Computed values

## SrCaZnF₆ (P3̄1c)
r2SCAN meta-GGA results
volume per atom: 15 Å^3/atom

## Ag₆MgBr₈ (Fm3̄m)
r2SCAN+rVV10 results
volume per atom: 25 Å^3/atom

## Ag4Al (I4/m)
r2SCAN meta-GGA results
electric field gradient (EFG) Vzz at silver nuclei: 1.50 ×10²¹ V/m²
ηQ(Ag): 0.37
electric field gradient (EFG) Vzz at aluminum nuclei: 0.33 ×10²¹ V/m²
ηQ(Al): 0.00
Al quadrupolar coupling constant CQ (absolute value): 1.17 MHz
highest-frequency Al NQR line: 0.350 MHz

## Mg2Ni3Al (R-3m)
r2SCAN meta-GGA results
(ρλ)_max (worst transport axis): 21.1 ×10⁻¹⁶ Ω m²

## Rb₄Y₃UTe₈ (R3̄m)
r2SCAN+rVV10 results
first-neighbor distance r(Y–Te): 3.11 Å
first-neighbor distance r(U–Te): 3.17 Å
first-neighbor distance r(Rb–Te): 3.58 Å

## TiCrGe (I4/mmm)
r2SCAN meta-GGA results
nearest-neighbour spacing d(Cr–Cr): 2.57 Å
first-neighbor distance r(Ti–Ge): 2.60 Å

## HfZr₃Bi₂As₂ (P3m1)
r2SCAN meta-GGA results
ε2 at 3 eV excluding the intraband (Drude) term: 19
ε2 at 5 eV excluding the intraband (Drude) term: 9.0

## Ba5TaN5 (Pbcm)
r2SCAN shifted to the HSE06 gap results
theoretical onset energy in excess of the band gap Eg: 0.52 eV
absorption threshold for vertical transitions at α = 10 μm⁻¹: 2.87 eV
α at 589 nm (direct transitions only): 0.011 per μm
η_max of an ideal 0.5 μm thick solar cell (direct transitions only): 11.0 %

## SrAlCmO₄ (I4mm)
r2SCAN shifted to the HSE06 gap results
absorption threshold for vertical transitions at α = 1 μm⁻¹: 5.09 eV
theoretical onset energy in excess of the band gap Eg: 0.29 eV
absorption threshold for vertical transitions at α = 10 μm⁻¹: 5.59 eV
α at 589 nm (direct transitions only): 0.00 per μm
η_max of an ideal 0.5 μm thick solar cell (direct transitions only): 0.0 %

## Zr4Al3C6 (P63/mmc)
r2SCAN meta-GGA results
spectral position of the reflectivity minimum: 730 nm
reflectance at the dip minimum: 25 %

## Sc₂HfTaC₄ (P2/m)
r2SCAN meta-GGA results
mean Bader atomic volume of scandium: 9.1 Å³
mean Bader atomic volume of hafnium: 10.9 Å³
mean Bader atomic volume of tantalum: 11.1 Å³
mean Bader atomic volume of carbon: 14.2 Å³

## YCuAl₂ (Cmcm)
r2SCAN meta-GGA results
electric field gradient (EFG) Vzz at yttrium nuclei: 3.64 ×10²¹ V/m²
ηQ(Y): 0.33
electric field gradient (EFG) Vzz at copper nuclei: 1.23 ×10²¹ V/m²
ηQ(Cu): 0.60
Cu quadrupolar coupling constant CQ (absolute value): 6.54 MHz
highest-frequency Cu NQR line: 3.46 MHz

## CaLa₃Sn₁₂ (P4/mmm)
r2SCAN meta-GGA results
average Ca Bader charge: 1.33 e
average La Bader charge: 1.34 e
average Sn Bader charge: -0.45 e

## BaAgGa₁₁ (C2/m)
r2SCAN meta-GGA results
electric field gradient (EFG) Vzz at barium nuclei: 4.24 ×10²¹ V/m²
ηQ(Ba): 1
Ba quadrupolar coupling constant CQ (absolute value): 24.2 MHz
highest-frequency Ba NQR line: 14.0 MHz
electric field gradient (EFG) Vzz at silver nuclei: 1.90 ×10²¹ V/m²
ηQ(Ag): 0.46

## Sr₄PtAsO (I4mm)
r2SCAN+rVV10 results
real part of the dielectric function at 633 nm: 11
imaginary permittivity ε″ at 633 nm: 5.8

## Bi2NiTiO6 (R3)
r2SCAN+U results
ΔHf: -1.9 eV per atom

## CsCl-type LiAg (Pm3̄m)
r2SCAN meta-GGA results
ε2 at 0.5 eV excluding the intraband (Drude) term: 25
ε2 at 0.75 eV excluding the intraband (Drude) term: 25
ε2 at 1 eV excluding the intraband (Drude) term: 34
ε2 at 1.25 eV excluding the intraband (Drude) term: 27
ε2 at 1.5 eV excluding the intraband (Drude) term: 11
ε2 at 2 eV excluding the intraband (Drude) term: 4.0

## ZnNiSiO4 (Cmcm)
r2SCAN+U results
largest sphere-integrated spin magnetisation: 1.73 μB
energy of the most stable non-altermagnetic spin configuration with respect to the most stable altermagnetic one: -3.4 meV per magnetic atom

## KCeO₂ (R3̄m)
r2SCAN+U shifted to the HSE06 gap results
zero-frequency electronic refractive index: 1.85
clamped-ion dielectric permittivity ε(∞): 3.42
n at 589 nm: 1.89
long-wavelength Δn: 0.093
Δn(589 nm): 0.102
absorption threshold for vertical transitions at α = 1 μm⁻¹: 2.84 eV

## Pu2N2F (C2/m)
r2SCAN meta-GGA results
width of the fully spin-polarized energy window below the VBM: 1.32 eV
spin splitting between the conduction band edges: 1.12 eV

## Pd₉PtCu₂ (P4/mmm)
r2SCAN meta-GGA results
magnetic moment per atom: 0.2 μB/atom

## MnPd₂O₆ (Pnnm)
HSE06 hybrid DFT results
theoretical Eg: 1.3 eV

## ThPt₂Ge₂ (P4/nmm)
r2SCAN meta-GGA results
6d-projected electron count per Th site in the occupied bands: 2.8
occupied Th 6d band centre relative to EF: -2.97 eV
5f-projected electron count per Th site in the occupied bands: 0.6
occupied Th 5f band centre relative to EF: -2.11 eV
5d-projected electron count per Pt site in the occupied bands: 8.9
occupied Pt 5d band centre relative to EF: -4.16 eV

## Rb₃CePu₂S₆ (C2/m)
r2SCAN+rVV10 results
E(VB) − E(VB−1) in the spin channel of the valence-band maximum: 0.48 eV
separation of the valence-band edges of the two spin channels: 2.17 eV

## FrNa2Cu3P2 (R-3m)
r2SCAN meta-GGA results
first-neighbor distance r(Cu–P): 2.25 Å
first-neighbor distance r(Na–P): 3.01 Å
first-neighbor distance r(Fr–P): 3.82 Å

## RbYTe₂O₈ (C2/c)
r2SCAN shifted to the HSE06 gap results
index of refraction along b at a wavelength of 589 nm: 1.93
589 nm refractive index for polarization 17° off the c-axis: 1.93
principal refractive index at 589 nm (56° from a): 1.96

## Cu₂MnO₅ (P1̄)
r2SCAN+U results
24 component of the elastic stiffness tensor in Voigt notation: -32.1 GPa
25 component of the elastic stiffness tensor in Voigt notation: 20.1 GPa
26 component of the elastic stiffness tensor in Voigt notation: 24.0 GPa
34 component of the elastic stiffness tensor in Voigt notation: -27.6 GPa
35 component of the elastic stiffness tensor in Voigt notation: 49.2 GPa
36 component of the elastic stiffness tensor in Voigt notation: -8.1 GPa

## Ta₃NbMoS₁₀ (R3m)
r2SCAN+rVV10 results
average Ta Bader charge: 1.85 e
average Nb Bader charge: 1.72 e
average Mo Bader charge: 1.36 e
average S Bader charge: -0.86 e

## K₂PmSmSe₄ (P2/m)
r2SCAN+rVV10 shifted to the HSE06 gap results
refractive index at 589 nm normal to the ab plane: 2.33
index of refraction along b at a wavelength of 589 nm: 2.52
RI at 589 nm (along a): 2.52

## Nb2VB2 (P4/mbm)
r2SCAN meta-GGA results
mean ε2 over 800–2500 nm (interband only, no Drude term): 39

## Mg₅Ag₄In (P4/mmm)
r2SCAN meta-GGA results
11 component of the elastic stiffness tensor in Voigt notation: 77.9 GPa
12 component of the elastic stiffness tensor in Voigt notation: 57.9 GPa
13 component of the elastic stiffness tensor in Voigt notation: 57.1 GPa
33 component of the elastic stiffness tensor in Voigt notation: 70.7 GPa
44 component of the elastic stiffness tensor in Voigt notation: 42.2 GPa
66 component of the elastic stiffness tensor in Voigt notation: 46.6 GPa

## C10H22Br2N4O2 (P-1)
r2SCAN+rVV10 results
hole effective mass at 27° from the normal to the bc plane: 11 m_0
m*h (11° off [101̄]): 24 m_0
hole mass 11° off the (010) normal: 40 m_0